Computed values

bare NiSi(010), in the setting Pnma, whose b is the shortest axis, surface Si atom (bonded to 4 Ni and Si, and to O of the adsorbate; level with the adsorbate-free surface's top heavy atom) beside reacted MoOCl4 (split into Cl3MoO (on Ni and Si) and Cl (on Si)), coverage 0.89 per nm²; r²SCAN+rVV10 (remark: the thin slab distorts; the surface is metastable, as it has a lower form; other products may be lower); d_min(Si–Ni): 2.30 Å; max. Si-Ni bond distance: 2.43 Å; bond length d(Si-Si): 2.44 Å; interatomic distance of the Si-O bond (substrate to adsorbate): 1.67 Å